Calculated properties

Fr2KTlCl6 (Fm-3m) by DFT (r2SCAN) -> electronic band gap at the r2SCAN level without SOC 2.92 eV